First-principles data

With HSE06, we obtain for a regular Si-O bond near the interface of HfO2/SiO2 on Si0.75Ge0.25(001) strained to Si (0.5 Å into the amorphous SiO2 from interface 1, the upper (001) face of Si0.75Ge0.25 against SiO2, total charge 0, reaction: Si-O + HCl → Si-Cl + H-O) (remark: one path at one site in one model; an end point may not be fully relaxed; not checked against measurements) a forward reaction barrier of 0.66 eV, an activation energy for the reverse reaction, Ea,r of 0.66 eV and a reaction energy of 0.00 eV.

With RPBE, we obtain for a Si dangling bond (backed by three Si, a centre of the Pb family) near the interface of SiO2 on (001)-oriented Si (structure model 3) (0.9 Å into the Si from interface 1, total charge 0, reaction: Si-H + HCl → Si-Cl + H2) (remark: one path at one site in one model; not checked against measurements) a forward reaction barrier of 0.81 eV, an activation energy for the reverse reaction, Ea,r of 1.59 eV and a reaction energy of -0.77 eV.

Calculations on a Si dangling bond (backed by three C) near the interface of SiO2 on 4H-SiC(11-20) (0.8 Å into the 4H-SiC from interface 1, total charge 0, reaction: Si-H + H′2 → Si-H′ + HH′) with HSE06 (remark: one path at one site in one model; an end point may not be fully relaxed; this method missed its lab check) yield a forward reaction barrier of 2.60 eV.

With HSE06+D3(BJ), we obtain for an O vacancy near the interface of amorphous Al2O3 on SnO(001) (2.7 Å into the amorphous Al2O3 from interface 1, total charge +1, reaction: H in the O vacancy → the vacancy + H on a nearby anion) (remark: one path at one site in one model; an end point may not be fully relaxed; not checked against measurements) a forward reaction barrier of 2.21 eV.

Calculations on a near-interface Ga dangling bond with three As back-bonds at Al2O3/In0.5Ga0.5As(110) (1.2 Å into the In0.5Ga0.5As from interface 1, the upper (110) face of In0.5Ga0.5As against Al2O3, total charge 0, reaction: Ga• + H2 → Ga-H + H) with HSE06 (remark: one path at one site in one model; the released atom ends up bonded, not free; not checked against measurements) yield a forward reaction barrier of 0.69 eV.

With r2SCAN+rVV10, we obtain for a Si dangling bond (backed by two Si and one Ge, a model of the Pb1 centre) near the interface of SiO2 on Si0.5Ge0.5(001) strained to the silicon lattice (1.0 Å into the Si0.5Ge0.5 from interface 1, total charge 0, reaction: Si• + HF → Si-F + H) (remark: one path at one site in one model; a route with other bond changes is lower; the released atom ends up bonded, not free; not checked against measurements) a forward reaction barrier of 1.73 eV and an activation energy for the reverse reaction, Ea,r of 1.54 eV.

Calculations on a regular Si–O bond near the SiO2/Si0.75Ge0.25(001) interface, with the Si0.75Ge0.25 strained to Si (0.8 Å into the amorphous SiO2 from interface 1, total charge 0, reaction: Si-O + HF → Si-F + H-O) with HSE06 (remark: one path at one site in one model; not checked against measurements) yield a forward reaction barrier of 1.69 eV, an activation energy for the reverse reaction, Ea,r of 0.37 eV and a reaction energy of 1.33 eV.

Calculations on an N vacancy near the interface of SiO2 on polar Al0.25Ga0.75N surfaces (0.7 Å into the Al0.25Ga0.75N from interface 2, the N face, (000-1), of Al0.25Ga0.75N against SiO2, total charge +2, reaction: H in the N vacancy → the vacancy + H on a nearby anion) with HISS (remark: one path at one site in one model; may include a change elsewhere in the stack; not checked against measurements) yield a forward reaction barrier of 1.69 eV.

Calculations on O vacancy close to the Al0.25Ga0.75N(0001)/Al2O3 interface (4.8 Å into the amorphous Al2O3 from interface 1, the Ga face, (0001), of Al0.25Ga0.75N against Al2O3, total charge +2, reaction: H in the O vacancy + H on a nearby anion → the vacancy + H2) with HSE06 (remark: one path at one site in one model; not checked against measurements) yield a forward reaction barrier of 1.22 eV, an activation energy for the reverse reaction, Ea,r of 0.32 eV and a reaction energy of 0.90 eV.

Calculations on threefold-coordinated Si atom bonded to two Si and one O, close to the HfO2/Si(001) interface (0.6 Å into the Si from interface 2, the lower (001) face of Si against HfO2, total charge 0, reaction: among the atoms of Si• + HF, a step that breaks Hf-F and O-Hf and forms Si-F) with HISS (remark: one path at one site in one model; a more direct path may be much lower; the reactants have a lower arrangement; not checked against measurements) yield a forward reaction barrier of 0.55 eV.

With LC-ωPBE, we obtain for a Ga dangling bond (backed by three N) near the interface of SiO2 on the polar faces of GaN (0.7 Å into the GaN from interface 1, the Ga face, (0001), of GaN against SiO2, total charge 0, reaction: Ga• + NH3 → Ga-NH2 + H) (remark: one path at one site in one model; the dangling bond's spin starts on another atom; the released atom ends up bonded, not free; only one step of a longer route, starting from an intermediate; not checked against measurements) a forward reaction barrier of 1.51 eV, an activation energy for the reverse reaction, Ea,r of 0.38 eV and a reaction energy of 1.13 eV.

With HSE06, we obtain for an O vacancy near an interface of the Al-doped HfO2/SiO2 bilayer on Si(001) (0.8 Å into the amorphous SiO2 from interface 2, the first interface of SiO2 with HfO2, total charge 0, reaction: Si-Si + HF → Si-F + H-Si) (remark: one path at one site in one model; may include a change elsewhere in the stack; not checked against measurements) a forward reaction barrier of 0.83 eV, an activation energy for the reverse reaction, Ea,r of 2.25 eV and a reaction energy of -1.42 eV.